Q: What does r2SCAN on r2SCAN+rVV10 geometries give for a freestanding HfO2 membrane with (111) faces and 5 cation layers, derived from the cubic Fm-3m polymorph (with 2 × (O replaced by NH) on each face per 44 Å² cell) (remark: not checked against measurements; the film left that phase as it relaxed, and what it became depends on the search; sensitive to the arrangement of H)?
A: The abs(E_vac(top face) − E_vac(bottom face)) is 0.00 eV.